Calculated properties

rev-vdW-DF2 run on (101)-oriented alpha-cristobalite SiO2 with 4.9 Q3 Si-OH surface sites per nm², band of the Si-O stretch of OH bonded to Si (mixed with the bend of OH bonded to Si; motion of the slab's own bonds; 10 modes per cell) at the reacting site before the step O-H* + MoOCl4 → O-MoOCl3* + HCl, 1.6 nm² supercell finished: avg. bond length (stretching bonds) = 1.645 Å